First-principles data

Q: What does ωB97X-D3(BJ) give for gaseous Hdmamp⁺ (doublet, cation of: 1-dimethylamino-2-methyl-2-propanol)?
A: The lowest Hirshfeld spin population on one CH3 group is 0.01, the highest Hirshfeld spin population on one CH3 group is 0.12, the Hirshfeld spin population on the N atom is 0.63, the Hirshfeld spin population on the CH2 group is 0.06, the Hirshfeld spin population on the C atom that bears no H is 0.06 and the Hirshfeld spin population on the OH group is 0.01.

Task: estimate the ωB97X-D3(BJ) result for gaseous guan (name: the neutral radical of the N,N'-diisopropyl-2-dimethylamidoguanidinato ligand).
Answer: lowest Hirshfeld spin population on one CH3 group 0.00, highest Hirshfeld spin population on one CH3 group 0.03, Hirshfeld spin population on each CH group 0.03, lowest Hirshfeld spin population on one N atom -0.02, highest Hirshfeld spin population on one N atom 0.48 and Hirshfeld spin population on the C atom that bears no H -0.05

Task: estimate the ωB97X-D3(BJ) result for gaseous HiPr-amd⁺ (doublet, cation of: N,N'-diisopropylacetamidine).
Answer: lowest Hirshfeld spin population on one CH3 group 0.01, highest Hirshfeld spin population on one CH3 group 0.06, Hirshfeld spin population on the C atom that bears no H 0.04, Hirshfeld spin population on the N atom that bears no H 0.68, Hirshfeld spin population on each CH group 0.04 and Hirshfeld spin population on the NH group 0.07